Computed values

[rev-vdW-DF2] reaction Ta(Cp)* → Ta* + (Cp)* on Si-terminated TaSi2(10-12) precovered with 15.7 Si per nm², lateral cell area: 1.53 nm² (remark: this method missed its lab check on clean surfaces' barriers; the surface itself rearranges; the layer has a lower arrangement that the search missed; the layer is metastable; DFT didn't follow the whole path): ETS − EIS, with the adsorbed reactant as initial state = 3.50 eV